First-principles data

Formula & Space group & Case & Functional & Remark & Calculated widest DOS gap near the Fermi level E_F [eV] & Calculated energy gap between occupied and unoccupied states [eV] & experiment \\
\hline
gahnite (Al2ZnO4) & - & Li_i⁰ center, 28-atom simulation cell & mBJ & - & 5.726 & 0.000 & - \\
SnSiC2 & P3m1 & Sb_Sn center (site 1 of 3), substitution level 1/9 & HSE06 & - & 1.750 & 0.000 & - \\
Ti2LaKO6 & Amm2 & F_O center (site 3 of 3), substitution level 1/18 & PBE & - & 2.123 & 0.000 & - \\
TaPb2ScO6 & Amm2 & In_Pb center, substitution level 1/6 & PBE & doubtful & 1.232 & 0.194 & - \\
Zr3TiO8 & I-42m & - & HSE06 & - & 5.064 & 5.064 & - \\
CdInAlO4 & Cm & under -1.6% of biaxial strain in the (11-20) plane (on the ordered crystal's own axes) & HSE06 & - & 2.683 & 2.683 & - \\
Al2GaPAs2 & Cm & - & r2SCAN+D4 & - & 1.765 & 1.765 & - \\
SiGe & Imm2 & -1.2% biaxial strain in the (110) plane & PBE0@PBE & - & 1.576 & 1.576 & Si0.5Ge0.5 (alloy, amorphous): optical gap = 1.43 eV (film, hydrogenated a-Si,Ge:H, about 50 at.% Ge, magnetron sputtered, Tauc plot) \\